First-principles data

1. Fe6Ga2Al [C2/m], (10-1) surface: r²SCAN surface energy per unit area 1.87 J/m2
2. ordered Ge0.1875Si0.8125 [P1, #1], (131) slab: r²SCAN (remark: may be polar) surface energy per unit area 1.58 J/m2